| formula | space group | system | method | calculated VBM–CBM gap [eV] |
|---|---|---|---|---|
| MoCrCaO6 | Cm | - | r2SCAN meta-GGA | 0.00 |
| (11-20)-oriented ReLiO3 surface | R3c | film 5.1 angstroms in thickness | DFT (PBEsol) | 0.00 |
| AlAg2Y3 | P4/mmm | - | HSE06 hybrid DFT | 0.00 |
| Sn3SeTe2 | P-3m1 | (11-20) surface, 8.7 Å film | revTPSS | 0.70 |